First-principles data

We ran r²SCAN+rVV10 on perovskite CaSnO3 (010) with an AlB2-type YSi2 (10-10) overlayer and found that its minimum interfacial distance is 1.67 Å and its interface dipole potential is 0.54 eV. When tetragonal TmOI (001) with a monoclinic Nb6C5 (110) overlayer is calculated with r²SCAN+rVV10 (remark: this method failed a lab check: work of separation), the work of interfacial separation is 0.62 J/m². We ran r²SCAN+rVV10 on TiN (001) on BN (0001) (layered boron nitride type) and found that its interface spacing is 2.95 Å. We ran r²SCAN+rVV10 with HSE06 band edges on R-3m KErS2(10-14) on Pmn21 Te2SO7(110) (remark: 4f levels left out) and found that its valence band step from the substrate to the film is 2.03 eV and its conduction band step from the substrate to the film is 0.41 eV.